Cr3WCu4Al4 in I4mm / r2SCAN / ΔH$_{f}$: -0.09 eV atom⁻¹
Ga$_{5}$N$_{4}$ in R$\bar{3}$m, rhombohedral / vdW-DF3-opt1 / ΔH$_{f}$: -0.11 eV atom⁻¹
chalcopyrite AgInTe$_{2}$ / r2SCAN+D3(BJ) (remark: doubtful: it includes the strain energy of another functional's geometry) / ΔH$_{f}$: -0.34 eV atom⁻¹; vs experimental value: formation enthalpy = -123 kJ/mol
Fe$_{4}$Co$_{2}$Al$_{3}$Si$_{3}$ in Imm2, orthorhombic / PBEsol / ΔH$_{f}$: -0.62 eV atom⁻¹